Simulation summary

compound  symmetry  case  theory  substitution energy [eV]
GaIn8Pt3  Pm-3m  Al atom occupying a Pt lattice site, site fraction 1/6  MACE-MPA-0 (machine-learned potential)  1.83